First-principles data

formula  case  theory  remark  Cl 2p3/2 core-level shift (CLS) from the line of Cl bound to Hf in gas-phase HfCl4 [eV]  initial-state term of ΔE_B(Cl 2p3/2) relative to Cl attached to Hf in HfCl4 gas [eV]  final-state component ΔE_final of the Cl 2p3/2 shift from Cl bonded to Hf in HfCl4 gas [eV]
hydroxylated (001) surface of monoclinic HfO2 with 7.6 bridging OH groups per nm²  Cl atom (in ClHf; bonded to Hf) of the adsorbed product of the step O-H* + (O)2HfCl2* → (O)3HfCl* + HCl (earlier: HfCl4 binds at O-H and loses Cl as HCl, then the grafted group loses Cl as HCl to another O-H), adsorbed at an areal density of 0.95/nm²  r2SCAN ΔSCF on r2SCAN+rVV10 geometries  not checked against measurements; the product may have lower forms  -2.55  -1.70  -0.85